At the HSE level, a Sc–C defect pair (ScZr–CO) in baddeleyite (zirconia) (charge 0, spin 1/2, on the O site with 3 Zr at a mean 2.09 Å, about C1 symmetry, nucleus: Zr with 6 O at 2.04 to 2.34 Å and 1 C at 2.41 Å, 2.41 Å from the atom with the most spin) (remark: this charge is never the stable one) shows a quadrupole interaction constant eQV_zz/h for zirconium-91 of -29.2 MHz, a nuclear quadrupole coupling asymmetry η of 0.84, a Voronoi atomic spin population ρ of 0.036 electrons, a N_s↑ − N_s↓ in the atom's PAW sphere of 0.005 electrons, an atomic p spin population ρ_p (PAW sphere) of 0.001 electrons and a d-projected spin magnetization within the atom's PAW sphere of 0.021 electrons.